{"formula": "C6H5Ag2BrO5S", "sg": "P21/c, monoclinic", "xc": "r²SCAN+rVV10", "electron effective mass [m_e]": 9.00}
{"formula": "CaPb2Se4Sn", "sg": "P2/m, monoclinic", "xc": "r²SCAN+rVV10", "electron effective mass [m_e]": 0.14}